DFT results

DFT (PBEsol) predicts that Co substituting for Ta in Zn3Ta2O8 (C2/c) (1 in 4) has a substitution energy of 8.4 eV.

DFT (PBEsol) predicts that NiPt3 (I4/mmm, tetragonal) has a volume of 14 Å³/atom.

HISS gives the (10-10) surface of CsMgBr3 (P63/mmc) (13.1 Å film) a theoretical band gap of 5.9 eV.

DFT (PBEsol) gives ordered Hf0.8Ti0.2Zn (P4/mmm, tetragonal) a bulk modulus of 127 GPa.

r2SCAN meta-GGA predicts that Co_Sb in famatinite (Cu3SbS4) (site fraction 1/4) has a density of states within about 0.4 eV of the Fermi level of 0.420 states/eV per atom, a spin polarisation near the Fermi level of 5.02 % and a largest spin moment on one atom of 1.948 μB.

r2SCAN meta-GGA gives ordered Zr2Al0.25In0.75 (Imm2, orthorhombic) a volume of 22 Å³/atom.

HSE12+SOC gives Zn2Rh2MgLi (P1, triclinic) (remark: doubtful: it includes the strain energy of another functional's geometry) an energy of mixing from MgRhZn and LiRhZn in the Amm2 structure of 0.707 meV/atom.

vdW-DF3-opt2 gives a (10-11)-oriented Ga3Ba surface (P63/mmc, hexagonal) (d_slab = 14.5 Å) (remark: doubtful: it includes the strain energy of another functional's geometry) a surface energy of 0.7 J/m2.